First-principles data

Crystal  Space group  System  Theory  Remark  Result
Sn2Pd4La  P42/mnm, tetragonal  -  HSE06  -  DOS near EF (about ±0.4 eV) 0.464 states/eV per atom
ZnY2Sb4  P-4m2, tetragonal  Bi on the Sb site (site 3 of 3), 1 in 16  PBEsol  -  DOS near EF (about ±0.4 eV) 0.306 states/eV per atom
Mg5Y3  Cmmm  Zn substituting for Mg (site 3 of 3), 1 in 20  AM05  -  DOS near EF (about ±0.4 eV) 0.832 states/eV per atom
NiHfSi2  P21/m, monoclinic  -  mBEEF  -  DOS near EF (about ±0.4 eV) 0.230 states/eV per atom
Pd3Pt4TiSi8  Pm, monoclinic  neutral Si-site vacancy (site 2 of 8), 32-atom cell  optPBE-vdW  -  DOS near EF (about ±0.4 eV) 0.393 states/eV per atom
Y4AuGaO  P21/m  neutral Au vacancy, 28-atom cell  PBEsol  -  DOS near EF (about ±0.4 eV) 0.585 states/eV per atom
D88 Zr5Si3  -  -  r2SCAN  -  DOS near EF (about ±0.4 eV) 0.477 states/eV per atom
Sn2Si3  Cm  In substituting for Sn (site 1 of 4), 1 in 12  r²SCAN+SOC  -  DOS near EF (about ±0.4 eV) 0.086 states/eV per atom
GaNi6Ti  P4/mmm, tetragonal  -  r2SCAN  -  DOS near EF (about ±0.4 eV) 0.750 states/eV per atom
Ti3Al4C6  R-3m, rhombohedral  -  r²SCAN+SOC  -  DOS near EF (about ±0.4 eV) 0.154 states/eV per atom
Rh2MnZr  Fm-3m, cubic  neutral Zr-site vacancy, 32-atom cell  r2SCAN  -  DOS near EF (about ±0.4 eV) 0.326 states/eV per atom; DOS spin polarization near EF 17.72 %; M_tot per cell 38.62 Bohr magnetons; maximum site-projected spin moment 4.178 Bohr magnetons
FeGe2  I4/mcm, tetragonal  Bi on the Ge site, 1 in 16  HSE06  -  DOS near EF (about ±0.4 eV) 0.280 states/eV per atom; DOS spin polarization near EF 19.24 %; M_tot per cell 18.93 Bohr magnetons; maximum site-projected spin moment 2.836 Bohr magnetons
CoUBa2O6  Fm-3m, cubic  In on the Co site, 1 in 4  PBEsol+U  doubtful  DOS near EF (about ±0.4 eV) 0.000 states/eV per atom
In4Rb  I4/mmm, tetragonal  -  PBEsol  -  DOS near EF (about ±0.4 eV) 0.352 states/eV per atom
NbV2  P63/mmc  -  SCAN+rVV10  -  DOS near EF (about ±0.4 eV) 1.006 states/eV per atom
Sn2Ga3PtCa3  P31m, trigonal  -  HSE06  -  DOS near EF (about ±0.4 eV) 0.287 states/eV per atom